DFT results

| Crystal | Space group | Case | Functional | Remark | Result |
|---|---|---|---|---|---|
| BaNi2P4 | Immm | r2SCAN structure, axes a < b < c | HSE06 + Boltzmann transport with a constant mean free path | the same calculation in r2SCAN missed its lab check | ordinary R$_{H}$ at 295 K (H ∥ a, low-field limit, negative if electron-like) 5.17 ×10⁻¹⁰ m³/C; ordinary R$_{H}$ at 295 K (H ∥ b, low-field limit, negative if electron-like) 9.60 ×10⁻¹⁰ m³/C; weak-field ordinary Hall constant at 295 K for a c-axis field (positive if hole-like) 4.56 ×10⁻¹⁰ m³/C; 295 K ordinary Hall coeff. (low field, avg. over directions, − for electrons, + for holes) 6.44 ×10⁻¹⁰ m³/C |
| Ge-alloyed polar Pca2₁ Hf$_{0.5}$Zr$_{0.5}$O$_{2}$ with Ge on 6.25% of cation sites | - | (001) film at -3% biaxial strain, one quasi-random Hf15Zr15Ge2O64 cell, uniform polarization reversal with oxygen crossing the cation planes, through Pbcm | DFT (LDA) | not checked against measurements | activation barrier for ferroelectric switching 107.5 meV per formula unit; E$_{reversed}$ − E$_{initial}$ (dopants fixed in place) 1.4 meV per formula unit; spontaneous polarization P$_{s}$ (half the switched charge along c) 72.8 μC/cm2 |